Computed values

Ag2 S2 Sn1 Te2 Zn1 in Fmm2, No. 42
functional: r2SCAN+rVV10
remark: may be too low, without LO-TO splitting
highest phonon frequency: 304 cm-1